DFT results

hydroxylated α-Al2O3 (0001) facet with bridge-bonded OH at a surface concentration of 15.3/nm², Al atom (in C4H10AlO3; bonded to 2 C and O, and to 2 O of the surface) of the adsorbed product of the step O-AlEt2* + O3 → O-AlEt(CH2CH2-OOOH)* (earlier: AlEt3 monomer binds at O-H and loses Et as C2H6), surface coverage 0.73 nm⁻² by r2SCAN ΔSCF on r2SCAN+rVV10 geometries (remark: not checked against measurements; the product may have lower forms) -> core-level Al 2p3/2 binding-energy shift (relative to Al bonded to 3 C in gaseous AlEt3) -1.69 eV, initial-state part of the Al 2p3/2 shift (relative to Al bonded to 3 C in gaseous AlEt3) -0.73 eV, final-state (screening) part of the Al 2p3/2 shift (relative to Al bonded to 3 C in gaseous AlEt3) -0.96 eV
gallium vacancy near the interface of Al2O3 with the (0001) surface of GaN, depth 0.8 Å in the GaN, Ga-polar (0001) face against Al2O3, interface 1 by TASK (remark: one site in one model; one charge is only metastable; the defect moves or rebonds away from this site; includes a wider rearrangement of the stack; the same calculation in HSE06 missed its lab check) -> transition level above valence band of GaN (+4/+3) -0.43 eV
hydroxylated α-cristobalite SiO2(101) (single silanols, 4.9 OH/nm²), surface O atom (bonded to Si, and to Sb of the adsorbate; 0.4 Å below the adsorbate-free surface's top heavy atom) beside the adsorbed product of the step O-H* + SbCl3 → O-SbCl2* + HCl, surface coverage 0.61 nm⁻² by r2SCAN on r2SCAN+rVV10 geometries (remark: the product may have lower forms) -> Bader charge of O (ground state) -1.47 e
amorphous mixed oxide of indium, gallium and zinc in the atomic proportions 2:3:1, O atom (bonded to 1 In and 2 Ga; 2.68 Å from the defect) at an O vacancy holding two H (charge 0; as two H on metals; the missing O was bonded to 1 In and 2 Ga; nearest metals Ga at 2.0 Å, In at 2.1 Å, Ga at 2.5 Å, In at 3.0 Å and Ga at 3.4 Å) by LAK on r2SCAN geometries (remark: such values missed their lab check; a learned potential made the glass) -> quadrupole coupling C_Q of ¹⁷O 4.83 MHz
amorphous In-Ga-Zn oxide (In:Ga:Zn = 1:2:1), O atom (of a hydroxyl; neighbours Ga at 1.88 Å (which has 4 O), In at 2.21 Å (6 O); H at 1.000 Å; 1.0 Å from the defect) at interstitial H (charge +1; as a hydroxyl; nearest metals Ga at 2.3 Å, In at 2.6 Å, Ga at 2.8 Å, Ga at 2.8 Å and Ga at 2.9 Å) by HSE06 ΔSCF on r2SCAN geometries (remark: a learned potential made the glass; without the cell's charged background, about 0.2 eV higher per unit of positive charge) -> core-level O 1s binding-energy shift (relative to its element's mean in the defect-free film) 1.59 eV
ZrCl4 + PH3 → Zr(PH2)Cl3 + HCl TS (protolysis, gas phase), singlet pathway by ωB97X-D3(BJ) -> magnitude of the imaginary frequency 580 cm-1, total Hirshfeld charge on the first reactant's atoms -0.06 e
single Br atom on a freestanding 1H-MoS2 monolayer with one S vacancy in the top surface, landing position, incidence from above by HSE06-D3(BJ) on r2SCAN+rVV10 geometries -> net spin moment 1 μB, theoretical gap between the filled and empty levels at Γ (in a periodic sheet of 80 atoms) 1.04 eV
SiO2 on 4H-SiC(11-20), C atom (bonded to 4 Si at 1.85 to 1.94 Å; 3.1 Å from the defect's centre; 3.8 Å into the 4H-SiC from the interface) at a C vacancy (charge +2; 6.9 Å into the 4H-SiC from the interface) in a stack by r2SCAN ΔSCF on HSE06 geometries (remark: atoms' shifts narrowly missed their lab check; one small model of the interface) -> core-level C 1s binding-energy shift (relative to the same atom without the defect) 0.91 eV